Within PBE, Al2InScN4 (Ama2, #40) is found to have a density of 4.366 g/cm³, a mean distance to the nearest neighbour of 1.961 Å, a lattice constant a of 6.639 Å, a lattice constant b of 6.697 Å and a lattice constant c of 9.229 Å.
Within PBEsol, SnHfSr3O7 (I4mm, #107) is found to have a density of 6.484 g/cm³, a mean distance to the nearest neighbour of 2.166 Å, a lattice constant a of 4.083 Å, a lattice constant c of 20.64 Å and a mean distance from the Sn site to its 6 nearest neighbours of 2.042 Å.
Mo2V2SSe7 (P3m1, #156) was studied in rev-vdW-DF2, where its density equals 6.109 g/cm³, its mean distance to the nearest neighbour equals 2.492 Å, its lattice constant a equals 3.293 Å, its lattice constant c equals 25.43 Å and its mean distance from the V site to its 6 nearest neighbours equals 2.461 Å.
Within PBEsol, LaNaS2 (I41/amd, #141) (initial space group Fdd2, No. 43) is found to have a density of 3.789 g/cm³, a mean distance to the nearest neighbour of 2.854 Å, a lattice constant a of 5.731 Å, a lattice constant c of 12.06 Å and a shortest distance from La to another atom of 2.849 Å.